DFT results

optB88-vdW predicts that a Ta atom occupying a Ti lattice site in Ti2CuZnSi4 in No. 115 (25% Ta doping) has a density of states within about 0.4 eV of the Fermi level of 0.230 states/eV per atom.
PBE predicts that the neutral Sn vacancy in NiAs-type SnCu (cell size N_atoms = 32) has a density of states within about 0.4 eV of the Fermi level of 0.320 states/eV per atom.
r2SCAN gives a P atom occupying a Si lattice site (site 5 of 5) in Si5C3Ge2 in No. 8 (1 out of 15) a density of states within about 0.4 eV of the Fermi level of 0.120 states/eV per atom.
PBEsol predicts that the neutral Ge vacancy in WGe2 in No. 139 (cell size N_atoms = 48) has a density of states within about 0.4 eV of the Fermi level of 0.305 states/eV per atom.